| compound | symmetry | functional | remark | magnetic moment per atom [μB per atom] |
|---|---|---|---|---|
| HoLuPt | P-62m | PBE | 4f moments left out | 0.0 |